Simulation summary

| Crystal | Symmetry | Case | Functional | Remark | Result |
|---|---|---|---|---|---|
| an extra Ag atom in organosilicate glass (SiCOH) with one methyl group to each Si | - | charge +1, Fermi level at mid-gap, mean over cells' lowest sites | r²SCAN+rVV10 on r²SCAN geometries | not checked against measurements; the glass is a bond-switching model | E_sol (ref. bulk Ag) 2.17 eV; solution energy relative to an isolated Ag atom -1.00 eV |
| single interstitial Ti atom in a-La2O3 | - | charge state +4, averaged over cells | PBEsol on r²SCAN geometries | not checked against measurements; a learned potential made the glass; a saddle is unconfirmed; a lower path may be missing; the glass settles at the lowest site, which raises the barrier | Em (10 Å, from lowest-energy site) 7.98 eV |
| zinc-blende AlAs | F-43m | O on As's site next to Si on Al's site, charge 0, C3v symmetry, local vibrational mode: the highest of 8, 2-fold degenerate | HSE06 at r²SCAN's lattice | - | harmonic vibrational frequency (64-site supercell, single k-point) 502 cm-1 |
| chlorinated rutile TiO2(110), with 2.6 terminal Cl and 2.6 bridging Cl per nm² | - | C atom (bonded to 2 H, O and C) of intact adsorbed EtOH, adsorbate coverage of 0.87 per nm² | PBEsol ΔSCF on r²SCAN+rVV10 geometries | not checked against measurements | C 1s CLS relative to the free EtOH molecule, C bound to 2 H, O and C 0.06 eV |
| diamond (C) | - | molybdenum substitutional, charge -1, spin 1/2, about D2d symmetry, nucleus: C with 4 C at 1.52 to 1.54 Å, 5.06 Å from the atom with the most spin, mean of 4 alike | HSE06 | - | ¹³C hyperfine A-tensor eigenvalue closest to zero 2.52 MHz; ¹³C hyperfine tensor eigenvalue with the second-largest absolute value 2.55 MHz; ¹³C hyperfine tensor eigenvalue with the largest absolute value 3.00 MHz; core-polarization correction to the ¹³C Fermi-contact hyperfine coupling 0.02 MHz |
| amorphous Al3O3N | - | reaction Al-N + NH3 → Al-NH2 + H-N of one molecule with one Al-N bond, at one 1.91 Å bond picked as typical, with the attacked Al bonded to 1 O and 3 N, and the leaving N to 4 Al at angles of 87°, 113° and 114° to the bond | rev-vdW-DF2 on r²SCAN+rVV10 geometries | barely checked against measurements; a learned potential made the glass; other bonds change too; probably about 0.2 eV too low, to judge by coupled cluster on molecules; the search is unsure in glasses with a metal; includes the molecule's move from another atom, where it may react more easily; the attacked bond doesn't fully break | reaction barrier measured from the molecule's most stable state beside the bond 1.54 eV |
| C2H4 adsorbed on α-cristobalite SiO2(101) with 4.9 F per nm² | - | coverage 0.61 per nm², intact | r²SCAN+rVV10 | - | d_min(C_ads···O_surf), nonbonded 3.23 Å; largest C-H bond length change upon adsorption 0.002 Å; maximum change in C–C bond length upon adsorption 0.001 Å |
| polar orthorhombic (Pca21) ZrO2 | - | clamped to the polar phase's (101) plane at +3% biaxial strain, in its own lowest orientation | r²SCAN+rVV10 | - | effective coordination number around Zr 6.5; mean Zr bond length 2.155 Å; effective coordination number around O 3.3; mean O bond length 2.157 Å |
| SiH(N(CH3)2)3(g) + GeH4(g) → SiH2(N(CH3)2)2(g) + GeH3N(CH3)2(g) | - | - | r²SCAN-D4//ωB97X-D3(BJ) | not checked against measurements | H(products) − H(reactants) at 298 K 74.2 kJ/mol |
| rocksalt MgO | - | palladium dopant on a magnesium site, charge 0, spin 1, about Oh symmetry, nucleus: O with 5 Mg at 2.04 to 2.11 Å and 1 Pd at 2.20 Å, 2.2 Å from the atom with the most spin, mean of 6 alike | HSE06 | - | isotropic ¹⁷O hyperfine constant A_iso -30.9 MHz; ¹⁷O anisotropic hfi parameter (A∥ − a)/2 -9.31 MHz; e²qQ/h for ¹⁷O -2.31 MHz; EFG asymmetry (Vxx − Vyy)/Vzz 0.00; Voronoi atomic spin population ρ 0.100 electrons; s contribution to the site's PAW-sphere spin magnetisation 0.008 electrons |
| tetragonal BaTiO3 | - | scandium dopant on a titanium site | r²SCAN with HSE06 band edges | the perfect host is probably unstable at 0 K; this method missed its lab check | max. stable charge state q 1 e; lowest stable net charge -1 e |
| one Li adatom on 6% biaxially tensile-strained free-standing monolayer 1H-MoS2 with two S vacancies, one on each face, as near as they can be | - | - | r²SCAN+rVV10 | this method missed its lab check | E_sheet + E_free atom − E_sheet+atom at the most stable site 3.14 eV; ETS (through-sheet penetration, free atom = 0) -1.97 eV; energy change on moving one Li atom from the bulk to its most stable site -1.52 eV; E_f of the penetration transition state (μ_Li = bulk Li) -0.35 eV; relative energy of the deepest site (zero: adatom on pristine sheet) -0.33 eV; relative energy of the pass-through transition state (zero: adatom on pristine sheet) 0.84 eV |
| 4H-SiC | P63mc | F on C's site next to vanadium (V, which isn't a vacancy) on Si's site, 4H polytype, charge 0, spin 1, on the hexagonal site of Si and the quasi-cubic site of C, about Cs symmetry, nucleus: C with 3 Si at 1.85 to 1.86 Å and 1 V at 1.99 Å, 1.99 Å from the atom with the most spin | PBEsol on HSE06 geometries | - | ¹³C isotropic hyperfine parameter a_iso -10.6 MHz; dipolar ¹³C hyperfine coupling constant T (A∥ = a_iso + 2T) -0.63 MHz; Voronoi atomic spin population ρ -0.010 electrons |
| NbC | Fm-3m, cubic | bound O–vacancy pair, with the vacancy on the Nb site,, O adjacent to 5 Nb, host C shifted off the regular sites, incl. vacancy formation, μ_O from O2(g), μ_Nb from pure Nb | r2SCAN | not checked against measurements; the defect's cell may have distorted, which slightly raises its energy | solution energy without ZPE correction 2.14 eV; dissolution energy including zero-point vibrational energy 2.15 eV |
| SiHCl3* → SiHCl2* + Cl* on Si-terminated CoSi2(111) with 9.0 Cl nm⁻² preadsorbed | - | lateral cell area: 1.12 nm² | optB88-vdW//rev-vdW-DF2 | the same calculation in rev-vdW-DF2 missed its lab check on clean surfaces' barriers; the surface itself rearranges; the layer rearranges into a higher form than its reference, and a lower one may exist; the barrier may be too high, as the path starts above the reactants' lowest state; the saddle has no imaginary mode on a rigid slab; may include a further rebuilding of the surface; the saddle is mainly another motion than the bond's breaking | reverse activation barrier from the separately adsorbed products 2.04 eV |
| second transition state in the aqueous cleavage of the Si-O bond of SiF3-OHf(OH)3 (a cluster model of a silicate of Hf) by OH⁻ | - | 3 further explicit waters, etchant at 1 mol/L, associative path; at this point: 2 H transfers | ωB97M-V/SMD//B3LYP-D4 | - | Wiberg index of the scissile Si–O bond to the leaving group 0.69; IAO atomic charge at the Si centre 1.98 e; IAO charge q(O) of the leaving atom -0.94 e |
| amorphous In-Ga-Zn oxide (In:Ga:Zn = 2:3:1) | - | O atom (bonded to 1 In, 1 Ga and 2 Zn at 1.89 to 2.15 Å), defect-free, quenched sample 8 | r²SCAN with semicore states | such values missed their lab check; a learned potential made the glass | ¹⁷O quadrupolar coupling constant C_Q -2.57 MHz |
| CuAu-I ordered InGaAs2 | - | silicon dopant on an indium site, In and Ga in alternate (001) planes (the real alloy is mostly random), charge +1, D2d symmetry, local vibrational mode: the highest of 2 | HSE06 at r²SCAN's lattice | - | harmonic vibrational frequency (64-site supercell, single k-point) 368 cm-1 |
| an intermediate of the gas-phase ligand exchange Ir(Me-amd)(CO)2 + SiH3N(CH3)2 → Ir(N(CH3)2)(CO)2 + SiH3N(C(CH3)(NCH3))(CH3) | - | singlet, with both the old and the new bonds; Me-amd: N,N'-dimethylacetamidinate | ωB97X-D3(BJ) | - | ΔS(298 K, 1 bar) relative to separated reactants -242.0 J/(mol K); overall charge on the first reactant's atoms by Hirshfeld (stockholder) partitioning 0.15 e |
| orthorhombic Sb2S3 | - | bismuth dopant on a sulfur site, at the 4c position, 3 × Sb at ⟨d⟩ = 2.75 Å | DD-RSH-CAM | a further charge may be stable; this method missed its lab check | lowest stable net charge -1 e |
| vapor-phase ligand metathesis of AlF3 with SiH(CH3)3 giving AlHF2 and SiF(CH3)3 | - | - | transition-state theory with Eckart tunneling on r²SCAN-D4//ωB97X-D3(BJ) | not checked against measurements | log₁₀[k∞(100 °C)/(cm³ molec⁻¹ s⁻¹)] -14.8; log₁₀[k∞(200 °C)/(cm³ molec⁻¹ s⁻¹)] -14.7; log₁₀[k∞(300 °C)/(cm³ molec⁻¹ s⁻¹)] -14.6; log₁₀[k∞(400 °C)/(cm³ molec⁻¹ s⁻¹)] -14.5 |
| reaction SiH4* → SiH3* + H* on Si-terminated tetragonal MoSi2(112) precovered with 3.6 (Cp) per nm² | - | lateral cell area: 1.65 nm² | RPBE//rev-vdW-DF2 | not checked against measurements; the layer rearranges into a higher form than its reference, and a lower one may exist; the search may have missed a lower arrangement of the layer | reaction energy with each species adsorbed separately 0.22 eV |
| the aqueous cleavage of the W-O bond of WO2(OH)-OWO2OH (a cluster model of WO3) by H3PO4 | - | 4 further explicit waters, etchant at 1 mol/L, a path on which the metal first binds the new group | ωB97M-V/C-PCM//B3LYP-D4 | this method missed its lab check; B3LYP-D4 and ωB97M-V disagree, so the saddle may be misplaced; the metal has fewer neighbors than in many solids, so may react far more easily than its film; the metal may hold too few waters; ωB97M-V's barriers on metals are below measured ones; forms with a further bridge, which can be much lower, were left out | ΔG‡ at 25 °C (maximum rise in G from the reactants or any prior minimum) 85.0 kJ/mol; log10 of the reaction rate per bond in 1/s from the Eyring equation at 25 °C with 1 M etchant -2.1 |
| In2O3 in the amorphous phase | - | O atom (bonded to 4 In; to 3 In without the defect; 3.92 Å from the defect) at interstitial H (charge -1; as a hydroxyl; nearest metals In at 2.5 Å, In at 2.6 Å, In at 2.6 Å, In at 2.7 Å and In at 3.0 Å) | LAK on r²SCAN geometries | such values missed their lab check; a learned potential made the glass; it may ionize in a larger cell; metals trap two of the electrons, and in HSE06 such forms are almost never as stable as charge +1; includes a lasting rearrangement of the glass | ¹⁷O quadrupolar coupling constant C_Q 2.56 MHz |